First-principles data

Li diffusing by the vacancy mechanism in ZrB2 (zirconium boride) in P6/mmm, No. 191 (on Zr's site, paired with a vacancy of Zr) was studied in r2SCAN (remark: this method missed its lab check; may not be converged with the cell's size; a lower, disordered structure isn't counted), where its Q at fixed vacancy concentration equals 4.94 eV.
Within PBEsol on r2SCAN geometries, Rh migration by the vacancy mechanism in TaC in Fm-3m (on C's site, paired with a vacancy of C) (remark: the same calculation in r2SCAN missed its lab check) is found to have a Q at fixed vacancy concentration of 2.91 eV.
Sb diffusing by the vacancy mechanism in NiAl (nickel monoaluminide) in Pm-3m, No. 221 (on Al's site, paired with a vacancy of Al) was studied in PBEsol on r2SCAN geometries (remark: the same calculation in r2SCAN missed its lab check; an upper bound), where its Q at fixed vacancy concentration equals 1.61 eV.
Within PBEsol on r2SCAN geometries, W migration by the vacancy mechanism in Ni2Al3 in P-3m1 (on Al's site, paired with a vacancy of Al) (remark: the same calculation in r2SCAN missed its lab check) is found to have a Q at fixed vacancy concentration of 0.85 eV.
Si diffusing by the vacancy mechanism in TaN (tantalum(III) nitride) in P-62m, No. 189 (on Ta's site, paired with a vacancy of Ta) was studied in PBEsol on r2SCAN geometries (remark: the same calculation in r2SCAN missed its lab check; may not be converged with the cell's size), where its Q at fixed vacancy concentration equals 3.85 eV.
W diffusing by the vacancy mechanism in TiSi2 (titanium disilicide) in Cmcm, No. 63 (on Ti's site, paired with a vacancy of Ti, axes a < c < b) was studied in r2SCAN (remark: this method missed its lab check; an upper bound), where its Q at fixed vacancy concentration equals 5.19 eV.
Within RPBE on r2SCAN geometries, W diffusing by the vacancy mechanism in Ni2Si (dinickel silicide) in Pnma, No. 62 (on Ni's site, paired with a vacancy of Ni, axes b < a < c) (remark: the same calculation in r2SCAN missed its lab check) is found to have a Q at fixed vacancy concentration of 1.50 eV.
Sb migration by the vacancy mechanism in TiN in Fm-3m (on Ti's site, paired with a vacancy of Ti) was studied in optB86b-vdW on r2SCAN geometries (remark: the same calculation in r2SCAN missed its lab check), where its Q at fixed vacancy concentration equals 3.36 eV.
Be diffusing by the vacancy mechanism in Ti2AlN in P63/mmc, No. 194 (on Al's site, paired with a vacancy of Al) was studied in r2SCAN (remark: this method missed its lab check), where its Q at fixed vacancy concentration equals 0.82 eV.
Within PBEsol on r2SCAN geometries, Ti migration by the vacancy mechanism in Ru2Al3 in I4/mmm (on Ru's site, paired with a vacancy of Ru) (remark: the same calculation in r2SCAN missed its lab check; a structure wasn't relaxed in its final electronic state; an upper bound) is found to have a Q at fixed vacancy concentration of 3.10 eV.
Within PBEsol on r2SCAN geometries, Bi diffusing by the vacancy mechanism in Ti5Si3 (pentatitanium trisilicide) in P63/mcm, No. 193 (on Ti's site, paired with a vacancy of Ti) (remark: the same calculation in r2SCAN missed its lab check) is found to have a Q at fixed vacancy concentration of 2.07 eV.
Within PBEsol on r2SCAN geometries, Ni diffusing by the vacancy mechanism in NbC (columbium carbide) in Fm-3m, No. 225 (on Nb's site, paired with a vacancy of Nb) (remark: the same calculation in r2SCAN missed its lab check; the ideal crystal is unstable in this method; a lower path may be missing) is found to have a Q at fixed vacancy concentration of 3.89 eV.
Within r2SCAN, K diffusing by the vacancy mechanism in NbB2 (niobium diboride) in P6/mmm, No. 191 (on Nb's site, paired with a vacancy of Nb) (remark: this method missed its lab check; the ideal crystal is unstable in this method) is found to have a Q at fixed vacancy concentration of 6.11 eV.
Os migration by the vacancy mechanism in IrO2 in P42/mnm (on Ir's site, paired with a vacancy of Ir) was studied in r2SCAN (remark: this method missed its lab check), where its Q at fixed vacancy concentration equals 4.66 eV.
K diffusing by the vacancy mechanism in Ni3Si (trinickel silicide) in Pm-3m, No. 221 (on Ni's site, paired with a vacancy of Ni) was studied in PBEsol on r2SCAN geometries (remark: the same calculation in r2SCAN missed its lab check), where its Q at fixed vacancy concentration equals 0.51 eV.
Ni diffusing by the vacancy mechanism in IrAl in Pm-3m, No. 221 (on Ir's site, paired with a vacancy of Ir) was studied in RPBE on r2SCAN geometries (remark: the same calculation in r2SCAN missed its lab check; may not be converged with the cell's size; an upper bound), where its Q at fixed vacancy concentration equals 4.20 eV.
Within PBEsol on r2SCAN geometries, Ni diffusing by the vacancy mechanism in RhSi (rhodium monosilicide) in Pnma, No. 62 (on Si's site, paired with a vacancy of Si, axes b < a < c) (remark: the same calculation in r2SCAN missed its lab check) is found to have a Q at fixed vacancy concentration of 0.26 eV.
Within RPBE on r2SCAN geometries, Fe migration by the vacancy mechanism in HfB2 in P6/mmm (on Hf's site, paired with a vacancy of Hf) (remark: the same calculation in r2SCAN missed its lab check; may not be converged with the cell's size; an upper bound) is found to have a Q at fixed vacancy concentration of 4.83 eV.
Sb migration by the vacancy mechanism in NbSi2 in P6222 (on Si's site, paired with a vacancy of Si) was studied in r2SCAN (remark: this method missed its lab check), where its Q at fixed vacancy concentration equals 0.52 eV.
Within r2SCAN, Fe diffusing by the vacancy mechanism in TiSi (titanium monosilicide) in Pnma, No. 62 (on Ti's site, paired with a vacancy of Ti, axes b < c < a) (remark: this method missed its lab check) is found to have a Q at fixed vacancy concentration of 2.88 eV.
Within optB86b-vdW on r2SCAN geometries, Cr migration by the vacancy mechanism in RuAl in Pm-3m (on Ru's site, paired with a vacancy of Ru) (remark: the same calculation in r2SCAN missed its lab check; an upper bound) is found to have a Q at fixed vacancy concentration of 2.09 eV.
Rh migration by the vacancy mechanism in TiAlN2 in I41/amd (an ordered alloy, on N's site, paired with a vacancy of N) was studied in optB86b-vdW on r2SCAN geometries (remark: the same calculation in r2SCAN missed its lab check), where its Q at fixed vacancy concentration equals 2.63 eV.
Ni diffusing by the vacancy mechanism in VN (vanadium(III) nitride) in P-6m2, No. 187 (on V's site, paired with a vacancy of V) was studied in optB86b-vdW on r2SCAN geometries (remark: the same calculation in r2SCAN missed its lab check), where its Q at fixed vacancy concentration equals 1.92 eV.
Within PBEsol on r2SCAN geometries, Ta diffusing by the vacancy mechanism in RuTi in Pm-3m, No. 221 (starting from Ta on Ru's site and a vacancy of Ru, whose lowest pair has Ta moved to Ti's site) (remark: the same calculation in r2SCAN missed its lab check; an upper bound) is found to have a Q at fixed vacancy concentration of 4.16 eV.